formula & space group & case & theory & remark & work function [eV] \\
\hline
CoTiGe (100) & Pnma & 12.3 Å film & DFT (r2SCAN) & - & 2.9 \\
Zn$_{4}$Pd$_{4}$Ba$_{3}$ (100) & I$\bar{4}$3m & 7.9 Å film & r2SCAN+SOC & - & 3.7 \\
B2 uranium antimonide (110) & - & 15.6 Å film & DFT-PBEsol & - & 3.9 \\
PtCo & - & (10-10) film, about 9 Å thick, with Ni for the outermost Pt & hybrid DFT (HSE06) & - & 4.8 \\
SnNi$_{2}$Zr (110) & Fm$\bar{3}$m & 11.0 Å film & hybrid DFT (HSE06) & - & 4.0 \\
InCuAg$_{2}$S$_{4}$ (100) & I$\bar{4}$ & 14.0 Å film & DFT (r2SCAN) & - & 5.5 \\
RuIn3 & Pnma & (100) surface, 3.6 Å film & hybrid DFT (HSE06) & - & 3.3 \\
In$_{2}$CuAgNi$_{2}$ (11$\bar{2}$0) & P3m1 & 4.3 Å film & DFT-PBEsol & - & 4.2 \\
Ga$_{2}$Ni$_{2}$YMg (10$\bar{1}$0) & P$\bar{3}$m1 & 14.4 Å film & vdW-DF2 & - & 4.7 \\
Ba3Ti2O6 & I4/mmm & (101) surface, 3.9 Å film & HSEsol & - & 2.4 \\
Ag$_{5}$Au$_{4}$ (110) & I4/mmm & 12.2 Å film & DFT (LDA) & - & 5.1 \\
YAu8Al2 & C2/m & (110) surface, 12.1 Å film & DFT (r2SCAN) & - & 4.7 \\
Mo$_{2}$W$_{2}$V$_{7}$ (001) & C2/m & 11.4 Å film & optPBE-vdW & - & 4.3 \\
Al$_{2}$CuRu (110) & Fm$\bar{3}$m & 10.5 Å film & DFT-PBEsol & - & 4.8 \\
CuNi$_{2}$Hf (100) & I4/mmm & 7.5 Å film & DFT (LDA) & - & 4.5 \\
AlCrTiC (11$\bar{2}$0) & P$\bar{6}$m2 & 7.3 Å film & DFT-PBEsol & - & 3.6 \\
AuSrP (100) & I4$_{1}$md & 10.7 Å film & SG4 & - & 3.2 \\
Ti$_{2}$As & - & (001) film, about 14 Å thick & DFT-PBEsol & - & 3.3 \\
Nb$_{4}$SiBi$_{2}$ & - & (100) film, about 10 Å thick (on the ordered crystal's own axes), with V for the outermost Nb & DFT (r2SCAN) & doubtful & 4.6 \\
LaMnFeSi2 & I-4m2 & (100) surface, 7.9 Å film & DFT-PBEsol & - & 4.0 \\
CaInF6 & Fm-3m & (001) surface, 12.9 Å film & r2SCAN+D3(BJ) & - & 10.1 \\
Ir$_{2}$Ti (100) & Cmmm & 5.8 Å film & DFT-PBEsol & - & 5.0 \\
Sc5Rh4Sn & P4/mmm & (110) surface, 8.9 Å film & r2SCAN+D3(BJ) & - & 3.9 \\
AlWTaTi (110) & P4mm & 4.6 Å film & optB88-vdW & - & 5.0 \\
IrCo2NiGa4 & R-3m & (11-20) surface, 10.3 Å film & HISS & doubtful & 4.7 \\
Sn$_{2}$Ag$_{3}$Ni$_{3}$ (11$\bar{2}$0) & R$\bar{3}$m & 8.7 Å film & hybrid DFT (HSE06) & - & 4.5 \\
BiSn$_{2}$AgNi$_{3}$ (010) & Cm & 10.4 Å film & r2SCAN+rVV10 & - & 4.5 \\
GaIn$_{2}$Mg$_{3}$ & - & (010) film, about 14 Å thick ({110} on the underlying tetragonal axes), with Al for the outermost Ga & HISS & - & 3.9 \\
Cr$_{7}$V (100) & I4/mmm & 6.0 Å film & DFT (r2SCAN) & - & 5.0 \\
Ga$_{2}$In$_{2}$La$_{3}$ (010) & C2/m & 10.4 Å film & hybrid DFT (HSE06) & - & 3.1 \\
In$_{3}$Pd$_{2}$Sr$_{2}$ (001) & C2/m & 7.0 Å film & DFT (r2SCAN) & - & 4.0 \\
Zr2InAl & Pmmm & (110) surface, 5.0 Å film & AM05 & - & 3.9 \\